First-principles data

We ran transition-state theory on optB88-vdW//r2SCAN+rVV10 on the reaction O-[C3H9Si]* + RuCpEt(CO)2 → O-Ru(C5H5)(CO)2* + [C3H9Si]Et (RuCpEt(CO)2 = dicarbonyl(cyclopentadienyl)(ethyl)ruthenium) at a full inhibitor layer of (dimethylamino)trimethylsilane (bound by SiMe3(NMe2) + H* → SiC3H9* + C2H7N; 0.7 per nm²) on SiOCH, modeled as methylated amorphous SiO2 with 2.8 Si-CH3 and 1.4 OH per nm² (10 Pa gas pressure, 1.45 nm² cell) (remark: not checked against measurements; a higher saddle may lie on the way; a spectator ligand has slipped on or left its metal; one patch of a glass that a learned potential made; the slab may have a lower form; with estimated vibrations) and found that its log10[k(250 °C)/s⁻¹] for the adsorbed precursor state reacting is -21.9.